r2SCAN molecular dynamics predicts that the Si primary knock-on atom (PKA) in N4 Si3 (β-Si3N4 structure, bonded to 4 N, 182-atom cell at 0 K, kicked about 3° off the line of one of its bonds, towards that neighbour, 3° from pointing at a bonded neighbour, 90° from the c axis, on a line that passes 0.1 Å from the N atom 1.7 Å ahead, one trajectory after a recoil of 22.6 eV) has a potential energy over the perfect crystal's (at 3.61 fs) of 5.54 eV, a potential energy over the perfect crystal's (at 5.45 fs) of 10.22 eV, a potential energy over the perfect crystal's (at 7.47 fs) of 8.99 eV, a potential energy over the perfect crystal's (at 10.97 fs) of 9.01 eV, a potential energy over the perfect crystal's (at 16.29 fs) of 12.14 eV and a potential energy over the perfect crystal's (at 24.18 fs) of 13.38 eV.
rev-vdW-DF2 gives an adsorbed layer of NH3 on Si-terminated NbSi2(10-12) (1.53 nm² cell) (remark: not checked against measurements; the surface itself rearranges; at best metastable in rev-vdW-DF2) a mean adsorption energy per adsorbate (negative if bound) (4.6 per nm²) of -0.52 eV.
ωB97X-D3(BJ) predicts that gaseous GeH3(NEt2) (name: (diethylamino)germane) has a Hirshfeld charge on the Ge atom of 0.32 e, a least positive Hirshfeld charge on one lone H on the central Ge of -0.08 e, a most positive Hirshfeld charge on one lone H on the central Ge of -0.06 e and a Hirshfeld charge on the diethylamido ligand of -0.12 e.
r2SCAN with HSE06 band edges gives the N_O defect in tetragonal BaTiO3 in P4mm (on the 2c site with 2 Ti neighbours at a mean 1.99 Å) (remark: the perfect host is probably unstable at 0 K; the host's gap is unsure; this method missed its lab check) a transition level above valence band (+2/0) of 1.34 eV, a transition level below conduction band (+2/0) of 1.97 eV, a transition level above valence band (0/-1) of 1.48 eV and a transition level below conduction band (0/-1) of 1.82 eV.
rev-vdW-DF2//r2SCAN+rVV10 gives the reaction O-SiMe3* + Al2Me6 → O-Al2Me5* + SiMe4 (inhibitor's displacement; following O-H* + SiMe3(NMe2) → O-SiMe3* + HNMe2; the grafted Si is bonded to one O of the surface) on hydroxylated (0001) surface of α-Al2O3 with a bridging OH density of 15.3 nm⁻² (1.37 nm² cell) (remark: not checked against measurements; a higher saddle may lie on the way; a lower path may exist; crowded by its periodic images; other bonds change too) an activation barrier (from the adsorbed state) of 2.54 eV, a transition-state energy (relative to the separated reactants) of 1.88 eV, a reverse barrier (from the adsorbed products) of 3.07 eV and an overall barrier (largest rise from any state to a later one, desorption included) of 2.54 eV.
r2SCAN+rVV10 gives one Rh adatom on free-standing monolayer h-BN with a Stone-Wales defect (where it lands from above) (remark: this method missed its lab check; the atom heals the defect) a height above the sheet's mid-plane of 1.73 Å.
rev-vdW-DF2 gives an ordered monolayer of the phosphonic acid C12H27O3P (R-PO(OH)2 → RPO3H* + H*, R = dodecyl, H* on a surface anion) on clean monoclinic HfO2(-111) (remark: this kind of calculation missed its lab check; at one density or more, a proton has passed between the heads, so the equation gives their average form; at one density or more, protons moved, so the layer isn't quite the equation's product) a packing density with the lowest energy per molecule (out of 2.29 and 4.58) of 2.29 molecules/nm².
B2GP-PLYP-D3(BJ)//ωB97X-D3(BJ) predicts that the gas-phase dissociative ionization e⁻ + In(CF3)2 → In(CF3) + CF3⁺ + 2 e⁻ (remark: not checked against measurements) has a thermochemical threshold energy at 0 K of 9.81 eV.
r²SCAN predicts that In_Ga-Ga_i in beta-Ga2O3 (charge +1, on the Ga site with 6 O at 1.94 to 2.07 Å) (remark: such values missed their lab check) has an initial-state O 1s binding-energy shift from the perfect crystal (one atom 3.3 Å from the defect's centre) of 1.16 eV, an initial-state O 1s binding-energy shift from the perfect crystal (one atom 3.4 Å from the defect's centre) of 0.62 eV, an initial-state O 1s binding-energy shift from the perfect crystal (one atom 3.6 Å from the defect's centre) of 0.76 eV, an initial-state O 1s binding-energy shift from the perfect crystal (one atom 4.1 Å from the defect's centre) of 0.08 eV and an initial-state O 1s binding-energy shift from the perfect crystal (one atom 4.2 Å from the defect's centre) of 0.16 eV.
RPBE//rev-vdW-DF2 gives CH3CH2CH2CH3(ads) → CH3CH2CH2CH2(ads) + H(ads) on the Ru(10-11) surface (remark: not checked against measurements) a reaction energy (each species adsorbed separately) of -0.07 eV.
B2GP-PLYP-D3(BJ)//ωB97X-D3(BJ) gives the gas-phase dissociative electron attachment e⁻ + Zn(NHMe)2 → Zn(NHMe)⁻ + NHMe (remark: not checked against measurements) a thermochemical threshold energy at 0 K of 2.05 eV.
r2SCAN+rVV10 gives a surface Ir atom (bonded to H and 9 Ir, and to Si of the adsorbate; 1.1 Å below the adsorbate-free surface's top heavy atom; one of 3 alike) beside reacted trisilylamine (split into H4NSi3 (on Ir and O) and 5 × H (on Ir)) on (2×2)-O_fcc/Ir(111) at θ_O = 0.25 (coverage 0.98 per nm²) (remark: other products may be lower) a bond length Ir-H of 1.60 Å, a shortest bond length Ir-Ir of 2.70 Å, a longest bond length Ir-Ir of 2.83 Å and a bond length Ir-Si (to the adsorbate) of 2.35 Å.
LAK on r2SCAN geometries gives an In atom (neighbours O at 2.05, 2.05, 2.09, 2.13 and 2.46 Å; nearest metal In at 3.28 Å; 4.41 Å from the defect) at interstitial H (charge 0; as H on metal; nearest metals Zn at 1.8 Å, In at 2.2 Å, In at 3.0 Å, Zn at 3.1 Å and Zn at 3.3 Å) in amorphous InGaZnO4 of low density (5.53 g/cm³) (remark: a learned potential made the glass; the structure isn't a minimum in HSE06; the isotropic part lacks core polarization; this form is never the stable one in HSE06) an isotropic ¹¹⁵In hyperfine coupling of -78.1 MHz, a principal ¹¹⁵In hyperfine value (smallest in size) of -72.5 MHz, a principal ¹¹⁵In hyperfine value (middle in size) of -80.1 MHz and a principal ¹¹⁵In hyperfine value (largest in size) of -81.7 MHz.
r2SCAN+rVV10 gives monoclinic (P21/c) HfO2 with Nb on 3.12% of the cation sites and N on 1.56% of the anion sites (stress-free, one quasi-random Hf31NbO63N cell) (remark: not checked against measurements) a Hill bulk modulus of 196 GPa and a Hill shear modulus of 104 GPa.
HSE06 ΔSCF predicts that an O atom (bonded to 4 Al at 1.80 to 2.04 Å; 4.4 Å from the defect's centre; 4.1 Å into the amorphous Al2O3 from the interface) at an O vacancy (charge +2; 3.1 Å into the amorphous Al2O3 from the interface) in a stack of bilayer of a-ZrO2 on top of a-Al2O3 (remark: atoms' shifts narrowly missed their lab check; one small model of the interface; includes a wider rearrangement of the stack; atoms move off their sites; the defect has rebonded away from its first site; includes this model's interface dipole; not converged with the cell's size) has a core-level O 1s binding-energy shift (relative to the mean line inside the amorphous ZrO2 without the defect) of 2.18 eV.
harmonic transition-state theory on RPBE//rev-vdW-DF2 predicts that SiHF_ad → SiF_ad + H_ad on PtSi (011) (Si-terminated, axes b < a < c) (remark: the barrier may be too low, as DFT didn't follow the whole path) has a log10 of the forward rate constant in s⁻¹ (200 °C) of 7.4, a log10 of the forward rate constant in s⁻¹ (300 °C) of 8.4, a log10 of the forward rate constant in s⁻¹ (400 °C) of 9.2 and a log10 of the backward rate constant in s⁻¹ (300 °C, per site at unit coverages) of 4.8.